Simulation summary

| Compound | Space group | Functional | Remark | ΔHf [eV per atom] |
|---|---|---|---|---|
| orthorhombic Hf₂Pd₂SiGe₃ | Amm2, No. 38 | PET-OMat-S (machine-learned potential) | - | -0.42 |
| trigonal ZrW₄Se₁₀ | P-3m1, No. 164 | r²SCAN-L | doubtful: it includes the strain energy of another functional's geometry | -0.49 |